First-principles data

crystal & symmetry & case & method & remark & result \\
\hline
Si(100)-(2×1), with one OH and one H on each dimer, and every OH on the same side of the row & - & surface Si atom (bonded to O and 2 Si, and to Cl of the adsorbate; 1.5 Å below the adsorbate-free surface's top heavy atom) beside reacted GeCl4 (split into Cl3Ge (on Si) and Cl (on Si)), coverage 0.85 per nm² & r2SCAN on r2SCAN+rVV10 geometries & the surface is metastable, as it has a lower form; includes a rearrangement of the slab; other products may be lower & Bader charge of Si (ground state) 1.44 e; Bader charge of Si (with the core hole, counting its charge) 0.57 e \\
Ru(0001)-p(2×2)-O (θ = 1/4, hcp sites) & - & Si atom (bonded to 2 F, and to O and Ru of the surface) of intact adsorbed SiF2, coverage 0.99 per nm² & r2SCAN on r2SCAN+rVV10 geometries & a bond of the surface opens & Bader charge of Si (ground state) 2.52 e; Bader charge of Si (with the core hole, counting its charge) 2.26 e; adsorbate's gain of Bader electrons with the core hole (which overstates the charge transfer) 1.10 \\
4H-silicon carbide & - & interstitial gold (Au$_{i}$), 4H polytype, charge +1, on the Si site with 4 C at 1.89 to 1.90 Å & r2SCAN & - & Bader charge of Si (one atom 1.1 Å from the defect's centre) 2.75 e; Bader charge of C (mean over 2 atoms 1.8 Å from the defect's centre) -2.68 e; Bader charge of C (mean over 2 atoms 2.8 Å from the defect's centre, the lower in value of 2 sorts there) -2.83 e; Bader charge of C (mean over 2 atoms 2.8 Å from the defect's centre, the higher in value of 2 sorts there) -2.37 e; Bader charge of Si (mean over 4 atoms 2.8 Å from the defect's centre) 2.75 e; Bader charge of Si (mean over 3 atoms 3.7 Å from the defect's centre) 2.74 e \\
am-InGaZnO$_{4}$ with a surface OH concentration of 6.9 per nm² & - & Si atom (bonded to 2 H and 2 N, and to O of the surface) of intact adsorbed SiH2(NEt2)2, coverage 0.43 per nm² & r2SCAN on r2SCAN+rVV10 geometries & one small patch, and a learned potential made the glass; the surface is metastable, as it has a lower form; at best metastable, as a reacted form is lower; a bond of the surface opens & Bader charge of Si (ground state) 2.94 e; Bader charge of Si (with the core hole, counting its charge) 2.52 e; adsorbate's gain of Bader electrons with the core hole (which overstates the charge transfer) 0.29 \\
pristine Si$_{0.5}$Ge$_{0.5}$(100) with buckled dimers in a p(2×2) arrangement & - & surface Si atom (bonded to 3 Ge, and to Ru of the adsorbate; 0.4 Å below the adsorbate-free surface's top heavy atom) beside intact adsorbed RuCp2, coverage 0.82 per nm² & r2SCAN on r2SCAN+rVV10 geometries & one random arrangement of the alloy; partly dissociated, with a bond stretched by over 18% & Bader charge of Si (ground state) 0.43 e; Bader charge of Si (with the core hole, counting its charge) -0.45 e \\
clean C54-TiSi$_{2}$(001) & - & surface Si atom (bonded to 2 Si and 3 Ti, and to C of the adsorbate; 0.1 Å below the adsorbate-free surface's top heavy atom) beside intact adsorbed CH2, coverage 0.64 per nm² & r2SCAN on r2SCAN+rVV10 geometries & the thin slab distorts; the surface is metastable, as it has a lower form & Bader charge of Si (ground state) 0.18 e; Bader charge of Si (with the core hole, counting its charge) -0.57 e \\
zirconium silicate & I4$_{1}$/amd & missing oxygen atom adjacent to lanthanum substituting for zirconium (v$_{O}$–La$_{Zr}$), charge +1, atom: Si with 4 O at 1.60 to 1.75 Å, 2.5 Å from the defect & r2SCAN & - & Bader charge of Si (ground state) 3.16 e; change in the Bader charge of Si (from the perfect crystal) -0.03 e \\
am-HfO$_{2}$ with a surface OH concentration of 6.7 per nm² & - & Si atom (in a molecule with no bond to the surface; bonded to N and 3 C; one of 2 alike) of intact adsorbed SiMe3(NHSiMe3), coverage 0.84 per nm² & r2SCAN on r2SCAN+rVV10 geometries & one small patch, and a learned potential made the glass & Bader charge of Si (ground state) 2.86 e; Bader charge of Si (with the core hole, counting its charge) 2.18 e; adsorbate's gain of Bader electrons with the core hole (which overstates the charge transfer) 0.07 \\
wurtzite gallium nitride & P6$_{3}$mc & silicon substituting for gallium adjacent to lithium substituting for gallium (Si$_{Ga}$–Li$_{Ga}$), charge -1, atom: Si with 4 N at 1.72 to 1.80 Å, part of the defect & r2SCAN & - & Bader charge of Si (ground state) 3.04 e \\
Ir(111), with a quarter layer of O in fcc hollows (2×2) & - & Si atom (bonded to O and 3 C) of intact adsorbed SiMe3(OH), coverage 0.98 per nm² & r2SCAN on r2SCAN+rVV10 geometries & - & Bader charge of Si (ground state) 2.88 e; Bader charge of Si (with the core hole, counting its charge) 2.21 e; adsorbate's gain of Bader electrons with the core hole (which overstates the charge transfer) 0.26 \\
α-Al$_{2}$O$_{3}$ with a hydroxylated (0001) facet carrying terminal OH at 5.1 nm⁻² and bridged OH at 5.1 nm⁻² & - & Si atom (in ClH2Si; bonded to 2 H and Cl, and to O of the surface) of reacted SiH2Cl2 (split into ClH3OSi (with OH from the slab, with no bond to the surface) and Cl (on Al)), coverage 0.73 per nm² & r2SCAN on r2SCAN+rVV10 geometries & other products may be lower & Bader charge of Si (ground state) 2.84 e; Bader charge of Si (with the core hole, counting its charge) 2.28 e; adsorbate's gain of Bader electrons with the core hole (which overstates the charge transfer) 0.26 \\
W & Pm-3n & Si migration by the interstitial mechanism & r2SCAN & - & Bader charge of Si (at the transition state) 0.09 e; magnetic moment of Si (at the transition state) 0 μB; relaxation volume (at the transition state) 18.0 Å³; shortest Si-W distance (at the transition state) 2.19 Å \\
Al(111) (clean surface) & - & Si atom (in Cl2HSi; bonded to H and 2 Cl, and to Al of the surface) of reacted SiHCl3 (split into Cl2HSi (on Al) and Cl (on Al)), coverage 0.91 per nm² & r2SCAN on r2SCAN+rVV10 geometries & other products may be lower & Bader charge of Si (ground state) 1.43 e; Bader charge of Si (with the core hole, counting its charge) 0.97 e; adsorbate's gain of Bader electrons with the core hole (which overstates the charge transfer) 0.64 \\
β-silicon nitride & P6$_{3}$/m & gold substituting for silicon (Au$_{Si}$), charge -3 & r2SCAN & - & Bader charge of Si (one atom 3.4 Å from the defect's centre) 3.08 e; Bader charge of Si (one atom 3.5 Å from the defect's centre) 3.07 e \\
clean β-Ga$_{2}$O$_{3}$(010) surface & - & Si atom (bonded to 3 C and N) of intact adsorbed SiMe3(NMe2), coverage 0.73 per nm² & r2SCAN on r2SCAN+rVV10 geometries & the surface is metastable, as it has a lower form & Bader charge of Si (ground state) 2.82 e; Bader charge of Si (with the core hole, counting its charge) 1.98 e; adsorbate's gain of Bader electrons with the core hole (which overstates the charge transfer) 0.13 \\
bare cubic TaN(100), distorted & - & Si atom (in SiH; bonded to H, and to N and 2 Ta of the surface) of reacted SiH3 (split into SiH (on N and Ta) and 2 × H (on Ta)), coverage 0.65 per nm² & r2SCAN on r2SCAN+rVV10 geometries & the thin slab distorts; the surface is metastable, as it has a lower form; other products may be lower & Bader charge of Si (ground state) 1.41 e; Bader charge of Si (with the core hole, counting its charge) 0.73 e; adsorbate's gain of Bader electrons with the core hole (which overstates the charge transfer) 1.34 \\
bare Pnma-NiSi(010) (shortest cell edge along b) & - & surface Si atom (bonded to 4 Ni and Si, and to O of the adsorbate; level with the adsorbate-free surface's top heavy atom) beside intact adsorbed Cr(CO)6, coverage 0.89 per nm² & r2SCAN on r2SCAN+rVV10 geometries & the thin slab distorts; the surface is metastable, as it has a lower form; at best metastable, as a reacted form is lower & Bader charge of Si (ground state) 1.11 e; Bader charge of Si (with the core hole, counting its charge) 0.42 e \\